DFT results

Crystal; Symmetry; System; Method; Remark; Result
(001) orthorhombic SbAsS3 surface; Pnma, #62; terminated by S over AsS, from the bulk band edges; r²SCAN+rVV10; -; ionization potential (IP) 5.59 eV
wurtzite gallium nitride; -; lithium–sulfur defect pair (Li_Ga–S_N); r2SCAN; -; "pairing energy (Li_Ga× + S_N• ⇌ (Li_Ga-S_N)•, > 0 is attractive) 0.98 eV; pairing energy (Li_Ga′ + S_N• ⇌ (Li_Ga-S_N)×, > 0 is attractive) 1.30 eV; pairing energy (Li_Ga′′ + S_N• ⇌ (Li_Ga-S_N)′, > 0 is attractive) 1.67 eV"
Ca(SCN)2; C2/c; Eu on Ca's site, in equilibrium with the phases into which the crystal would decompose; r²SCAN with HSE06 band edges; -; "formation energy E_f of the defect with charge +1 for a Fermi level at the top of the valence band -1.10 eV; formation energy E_f of the defect with charge 0 for a Fermi level at the top of the valence band 0.03 eV"
Cu2HgSnTe4; I-42m; (101) surface, ending in half a plane of Hg over Te; r²SCAN+rVV10; -; outward shift δz of outer Hg atoms with respect to mid-slab -1.17 Å
rhombohedral Ba3ZnPtO6; R-3c, #167; missing barium atom (v_Ba); r²SCAN with HSE06 band edges; further charges may be stable; "number of singly occupied orbitals in the -1 charge state 1; number of singly occupied orbitals in the -2 charge state 0.00"
PuHBrCl; R3m; -; r²SCAN+rVV10; -; "calculated direct gap E_g^dir 0.63 eV; calculated fundamental gap including spin–orbit effects 0.49 eV"
(20-1) monoclinic Sr2Bi2O2Se3 surface; C2/m, #12; terminated by Se over Bi, from the bulk band edges; HSE06; -; electron affinity 3.38 eV
hexagonal Ba3Te2O9; P63/mmc, #194; carbon atom occupying an oxygen lattice site (C_O), Wyckoff position 6h (0.86, 0.71, 0.25); r²SCAN with HSE06 band edges; -; PL band width W(300 K) for hole capture by the +1 state 0.75 eV
rutile germanium dioxide; -; antimony–vacancy defect pair (Sb_Ge–v_O); HSE06; -; "ε(+1/+3) − E_v 1.21 eV; E_c − ε(+1/+3) 2.52 eV"
SrMo2O5(SeO3)2; P-1; neutral Se vacancy, site 2i at 0.27 0.77 0.68, Se-rich; r²SCAN+rVV10; -; formation enthalpy 4.40 eV
Ba3NiO4; R-3; neutral O vacancy, site 18f at 0.0 0.77 0.25, O-rich; r²SCAN+U; -; variation of the total magnetic moment 2 μB
BaSi7N10; Pc; N on Si's site, site 2a at 0.42 0.03 0.34; r²SCAN with HSE06 band edges; further charges may be stable; "ZPL energy for hole capture by the -2 charge state 3.31 eV; structural relaxation energy after a defect of charge -2 captures a hole 1.35 eV; mean phonon energy of the q → q + 1 hole-capture transition with q = -2 90 meV; Huang–Rhys factor (lower bound) for hole capture in the -2 charge state 15.1; classical NMP hole-capture barrier (initial charge state -2) 0.70 eV; photoluminescence peak energy for radiative recombination of a valence-band hole with the defect in charge state -2 1.95 eV"
rhombohedral HgInAsSe; R3m, #160; carbon atom occupying an arsenic lattice site (C_As); r²SCAN+rVV10 with HSE06 band edges; -; "ε(-1/0) − E_v 0.02 eV; E_c − ε(-1/0) 0.18 eV"
monoclinic CuSeO4 (copper selenate); P21/m, #11; (10-1)-oriented surface, terminated by a half layer of Cu over O; r2SCAN; -; local magnetic moment of the topmost Cu atoms 0.66 μB
orthorhombic Ba2Ga6O11; Pnnm, #58; chlorine atom occupying an oxygen lattice site (Cl_O), Wyckoff site 4g, x = 0.06, y = 0.3, z = 0; r²SCAN with HSE06 band edges; further charges may be stable; "ε(-1/+1) − E_v 3.97 eV; E_c − ε(-1/+1) 0.57 eV"
MgZnSe2; I-42d; Al on Mg's site; r²SCAN+rVV10 with HSE06 band edges; -; "ε(0/+1) − E_v 3.02 eV; E_c − ε(0/+1) 0.04 eV"
RuAsSe; P21; F on Se's site, site 2a at 0.35 0.88 0.88; HSE06; -; "ε(0/+1) − E_v 0.77 eV; E_c − ε(0/+1) 0.92 eV; ε(-1/0) − E_v 1.00 eV; E_c − ε(-1/0) 0.69 eV"
(01-12) rhombohedral MgIrF6 surface; R-3, #148; terminated by a half layer of F over 2 F and MgIr; r2SCAN; -; calculated forbidden gap width at the crystal surface 0.35 eV
monoclinic Sr2Zr3O8; C2/m, #12; native strontium interstitial (Sr_i); r²SCAN with HSE06 band edges; further charges may be stable; "number of singly occupied orbitals in the +2 charge state 0.00; number of singly occupied orbitals in the +1 charge state 1"
(110) cubic Rh2ZnGe surface; Fm-3m, #225; terminated by Rh2ZnGe over Rh2ZnGe; r2SCAN; -; WF 4.92 eV
η-AuSn4; Ccce; dilute Mn solute; r2SCAN; "it replaces Sn; with a chemical potential of 0.0 eV for the replaced atom"; solution energy E_sol (elemental solute reference) 0.04 eV
ZnAlON; Pmc21; In on Zn's site, in equilibrium with the phases into which the crystal would decompose; r²SCAN with HSE06 band edges; -; E_form (E_F at midgap) 0.46 eV
tetragonal Sr4CaO5; I4/m, #87; chromium atom occupying a calcium lattice site (Cr_Ca), in the growth limit that most favours this defect; r²SCAN with HSE06 band edges; further charges may be stable; E_form (E_F at midgap) 0.68 eV
(10-10) hexagonal BaFe4O7 surface; P63/m, #176; terminated by BaFe2O4 over Fe4O6, from the bulk band edges; r²SCAN+U; -; ionization potential (IP) 5.51 eV
epsilon1-copper germanide; Pmmn, #59; neutral missing copper atom (v_Cu), Wyckoff position 2a at (0.25, 0.25, 0.16), Cu-rich limit; r2SCAN; -; "energy of formation with atoms fixed at their unrelaxed positions 0.45 eV; variation of the total magnetic moment 0.0 μB"
In₂GeSe; I-42d; Tb-for-In substitution; r²SCAN+rVV10 with HSE06 band edges; "further charges may be stable; 4f levels left out"; "ε(0/+2) − E_v 0.02 eV; E_c − ε(0/+2) 0.47 eV"
trigonal SrCa2P2; P-3m1, #164; missing phosphorus atom (v_P); r²SCAN+rVV10 with HSE06 band edges; further charges may be stable; "number of singly occupied orbitals in the +2 charge state 1; number of singly occupied orbitals in the +1 charge state 0.00"
YAG (YAG); Ia-3d, #230; magnesium atom occupying an yttrium lattice site (Mg_Y); DD-RSH-CAM; -; "ε(-1/0) − E_v 2.50 eV; E_c − ε(-1/0) 5.65 eV"
beta-Cs2I4O11; -; barium atom occupying a cesium lattice site (Ba_Cs), site multiplicity 4, Wyckoff letter e, coordinates 0.12 0.25 0.06; r²SCAN with HSE06 band edges; -; "ZPL energy for hole capture by the -1 charge state 2.45 eV; structural relaxation energy after a defect of charge -1 captures a hole 1.14 eV; mean phonon energy of the q → q + 1 hole-capture transition with q = -1 40 meV; classical NMP hole-capture barrier (initial charge state -1) 0.37 eV; photoluminescence peak energy for radiative recombination of a valence-band hole with the defect in charge state -1 1.31 eV; PL band width W(300 K) for hole capture by the -1 state 0.63 eV"
Ba2FeO4; P21/c; (011) surface, ending in O over BaO2; r²SCAN+U; -; calculated forbidden gap width at the crystal surface 0.83 eV
(101) tetragonal Sc2Mg2Ag surface; I4/mmm, #139; terminated by Mg over Ag; r2SCAN; -; WF 3.75 eV
Ag2ZnSiO4; Pc; (011) surface, ending in half a plane of Ag over ZnO, from the bulk band edges; HSE06; -; ionization potential (IP) 7.20 eV